harmonic transition-state theory on r²SCAN+rVV10//rev-vdW-DF2 predicts that the reaction cyclo[C(CH2CH3)CH2CH2CH2CH]* → cyclo[C(CH2CH3)CH2CH2CHCH]* + H* on Al/Co-terminated CoAl(110) (remark: the same calculation in rev-vdW-DF2 missed its lab check on barriers; the slab's lower magnetic state isn't used) has a lg(k_fwd/s⁻¹) at 200 °C of 11.9, a lg(k_fwd/s⁻¹) at 300 °C of 12.1, a lg(k_fwd/s⁻¹) at 400 °C of 12.2, a log10 k_b (s⁻¹ per site, unit coverages) at 300 °C of 6.3 and a base-10 logarithm of the reactive sticking coefficient at 300 °C of 0.0.

harmonic transition-state theory on optB88-vdW//rev-vdW-DF2 gives the reaction Mo((CH3)3CN)2(N(CH3)2)2* → Mo((CH3)3CN)(N(CH3)2)2* + (CH3)3CN* on Si-terminated tetragonal MoSi2(112) precovered with 15.7 Si per nm² (supercell area of 1.65 nm²) (remark: the same calculation in rev-vdW-DF2 missed its lab check on clean surfaces' barriers; the surface itself rearranges; the layer rearranges into a lower form than its reference; the search may have missed a lower arrangement of the layer; the layer is metastable; only an estimate, as no saddle converged; may be too fast, as any rise to the separated fragments isn't counted) a lg(k_fwd/s⁻¹) at 200 °C of -1.4, a lg(k_fwd/s⁻¹) at 300 °C of 0.9, a lg(k_fwd/s⁻¹) at 400 °C of 2.6 and a base-10 logarithm of the reactive sticking coefficient at 300 °C of 0.0.

harmonic transition-state theory on RPBE//rev-vdW-DF2 gives the reaction cyclo[C(CH3)(O)CHCHCHCH]* → (MeCp)* + O* on Ir(211) a lg(k_fwd/s⁻¹) at 200 °C of -0.5, a lg(k_fwd/s⁻¹) at 300 °C of 1.9, a lg(k_fwd/s⁻¹) at 400 °C of 3.6 and a log10 k_b (s⁻¹ per site, unit coverages) at 300 °C of -6.8.

harmonic transition-state theory on rev-vdW-DF2 gives the decomposition of surface-bound MoOBr2 to surface-bound MoBr2 and oxygen adatom on Mo(321) (remark: this method missed its lab check on barriers; a pose with a barely broken bond is lower; further bonds break past the saddle) a lg(k_fwd/s⁻¹) at 200 °C of 10.6, a lg(k_fwd/s⁻¹) at 300 °C of 11.1 and a lg(k_fwd/s⁻¹) at 400 °C of 11.4.

harmonic transition-state theory on r²SCAN+rVV10//rev-vdW-DF2 gives decomposition of adsorbed Al(CH3)Cl2 to adsorbed AlCl2 and adsorbed CH3 on the Ru(0001) surface (remark: the same calculation in rev-vdW-DF2 missed its lab check on barriers; a bond is so stretched that an adsorbate may be little more than its pieces; no saddle, as the path falls straight to the products) a lg(k_fwd/s⁻¹) at 200 °C of 10.1, a lg(k_fwd/s⁻¹) at 300 °C of 10.2 and a lg(k_fwd/s⁻¹) at 400 °C of 10.4.

harmonic transition-state theory on r²SCAN+rVV10//rev-vdW-DF2 predicts that the reaction Ru(cyclo[CCHCHCHCH])(Cp)* → Ru(Cp)* + cyclo[CCHCHCHCH]* on Al-terminated RuAl(100) (remark: the same calculation in rev-vdW-DF2 missed its lab check on barriers) has a lg(k_fwd/s⁻¹) at 200 °C of 5.5, a lg(k_fwd/s⁻¹) at 300 °C of 6.8, a lg(k_fwd/s⁻¹) at 400 °C of 7.7 and a log10 k_b (s⁻¹ per site, unit coverages) at 300 °C of 7.6.

harmonic transition-state theory on optB88-vdW//rev-vdW-DF2 gives Ti(NH2)(HI)I* formation from Ti(NH3)I2* on N/Ti-terminated TiN(100) (remark: the same calculation in rev-vdW-DF2 missed its lab check on barriers; only an estimate, as no saddle converged) a lg(k_fwd/s⁻¹) at 200 °C of 2.3, a lg(k_fwd/s⁻¹) at 300 °C of 4.2, a lg(k_fwd/s⁻¹) at 400 °C of 5.5 and a log10 k_r (s⁻¹) for the reverse reaction at 300 °C of 13.1.

harmonic transition-state theory on optB88-vdW//rev-vdW-DF2 predicts that the reaction CH2NH2* → CH2* + NH2* on Ni-terminated δ-Ni2Si(100) (axes b < a < c) (remark: the same calculation in rev-vdW-DF2 missed its lab check on barriers) has a lg(k_fwd/s⁻¹) at 200 °C of 1.9, a lg(k_fwd/s⁻¹) at 300 °C of 4.0, a lg(k_fwd/s⁻¹) at 400 °C of 5.4 and a log10 k_b (s⁻¹ per site, unit coverages) at 300 °C of 1.2.

harmonic transition-state theory on r²SCAN+rVV10//rev-vdW-DF2 predicts that the reaction SiH4* → SiH3* + H* on Si-terminated C54-TiSi2(111) precovered with 7.3 Cl per nm² (1.36 nm² cell) (remark: the same calculation in rev-vdW-DF2 missed its lab check on clean surfaces' barriers; the surface itself rearranges; the layer rearranges into a lower form than its reference; the layer has a lower arrangement that the search missed; counts from the reactant's rearranged layer; the top may be too high, as its layer is in a higher form than the reactant's; may include a further rebuilding of the surface) has a lg(k_fwd/s⁻¹) at 200 °C of 4.8, a lg(k_fwd/s⁻¹) at 300 °C of 5.9 and a lg(k_fwd/s⁻¹) at 400 °C of 6.6.

harmonic transition-state theory on rev-vdW-DF2 gives the reaction EtCpH* → (EtCp)* + H* on Si-terminated IrSi(011) (axes b < a < c) (EtCpH: 1-ethylcyclopentadiene) (remark: this method missed its lab check on barriers) a lg(k_fwd/s⁻¹) at 200 °C of 6.7, a lg(k_fwd/s⁻¹) at 300 °C of 7.9, a lg(k_fwd/s⁻¹) at 400 °C of 8.7, a log10 k_b (s⁻¹ per site, unit coverages) at 300 °C of 8.9 and a base-10 logarithm of the reactive sticking coefficient at 300 °C of 0.0.

harmonic transition-state theory on rev-vdW-DF2 gives SiFI3(ads) → SiFI2(ads) + I(ads) on Si-terminated CoSi2(111) (remark: this method missed its lab check on barriers) a lg(k_fwd/s⁻¹) at 200 °C of 7.3, a lg(k_fwd/s⁻¹) at 300 °C of 8.3, a lg(k_fwd/s⁻¹) at 400 °C of 9.0, a log10 k_b (s⁻¹ per site, unit coverages) at 300 °C of -3.9 and a base-10 logarithm of the reactive sticking coefficient at 300 °C of -3.7.

harmonic transition-state theory on rev-vdW-DF2 gives the reaction Si3H8* → SiH3SiH2* + SiH3* on Si-terminated Mo3Si(110) (remark: this method missed its lab check on barriers; an earlier saddle may be higher; it probably has a faster way to split) a lg(k_fwd/s⁻¹) at 200 °C of 7.8, a lg(k_fwd/s⁻¹) at 300 °C of 8.7, a lg(k_fwd/s⁻¹) at 400 °C of 9.4 and a base-10 logarithm of the reactive sticking coefficient at 300 °C of 0.0.